First-principles data

potassium chromium oxide KCr3O8 (P21/c); r2SCAN+U; formation energy -1.91 eV/atom
CoS (P63mc); r2SCAN+rVV10; formation energy -0.47 eV/atom [expt.: CoS (hexagonal, P63/mmc): formation enthalpy -85 kJ/mol]
ZnGe2P2 (C2); r2SCAN+rVV10; formation energy -0.21 eV/atom
PtO(NO3)2 (P21/c); HSE06+D3; volume per atom 12.4 Å3/atom
barium iron ruthenium germanide BaFeRuGe2 (I-4m2); r2SCAN meta-GGA; net magnetization 0.49 μB/atom
MoO2 (P63/mmc); r2SCAN+rVV10; net magnetization 0.00 μB/atom
FeGaO3 (Cm); r2SCAN+U; theoretical band-gap energy 2.22 eV [expt.: FeGaO3 (Pna21): band gap 2.3 eV (approximate value)]
Rh2MnAl (P4/mmm); r2SCAN meta-GGA; shear modulus G 93 GPa; Young's modulus E 241 GPa
V2CrFe3Si2 (Pn-3m); r2SCAN meta-GGA; maximum on-site magnetic moment 1.58 μ_B; saturation magnetic polarisation Js 0.10 T; abs(P(EF)) 64 %; energy gain of the FM state over the most stable alternative spin configuration -9 meV per magnetic atom
Li4ZnTi8V4N17 (I4/m); DFT (PBEsol); formation energy -1.35 eV/atom
LiYbAlF6 (P-31c); GW (G0W0@r2SCAN); theoretical band-gap energy 3.12 eV
Cu8MnTa10F60 (P-1); r2SCAN+U (remark: the magnetic order is undecided); net magnetization 0.06 μB/atom
Hf-V-Zn compound HfV2Zn4 (P-6m2); r2SCAN meta-GGA; maximum on-site magnetic moment 1.95 μ_B; saturation magnetic polarisation Js 0.00 T; abs(P(EF)) 0.00 %; energy gain of the FM state over the most stable alternative spin configuration -175.8 meV per magnetic atom
Cu2MoO5 (C2/m); r2SCAN+U (remark: not an altermagnet); maximum spin polarization of the current over all directions 0.00 %; max. AM spin splitting 0.00 eV; average altermagnetic (AM) splitting of opposite-spin bands 0.000 eV
zinc aluminum selenide (Imma); r2SCAN meta-GGA; formation energy -0.78 eV/atom
titanium vanadium sulfide TiV2S7 (P21/m); r2SCAN+rVV10 (remark: the magnetic order is undecided); maximum on-site magnetic moment 1.28 μ_B; saturation magnetic polarisation Js 0.13 T; abs(P(EF)) 97 %; energy gain of the FM state over the most stable alternative spin configuration 2 meV per magnetic atom
Pd-Pt-Cu compound PdPt3Cu6 (P21/m); r2SCAN meta-GGA; formation energy -0.14 eV/atom
KLiLa5MoTc4O18 (P1); HSE06 hybrid DFT; theoretical band-gap energy 1.32 eV
Mn-Al compound MnAl2 (Immm), (010) slab; r2SCAN meta-GGA; specific surface energy 1.38 J m⁻²
nickel iron osmium oxide Ni2FeOsO6 (R3); r2SCAN+U; shear modulus G 86 GPa; Young's modulus E 226 GPa
Cs2HgP (R-3m), (0001) surface; r2SCAN+rVV10; specific surface energy 0.28 J m⁻²
Bi2GeS5 (P-1); r2SCAN+rVV10; volume per atom 24.5 Å3/atom
strontium manganese gallium oxide SrMnGa2O6 (P42/mmc); r2SCAN+U; formation energy -2.18 eV/atom
CrMnAlC (Pmma); r2SCAN meta-GGA; formation energy -0.15 eV/atom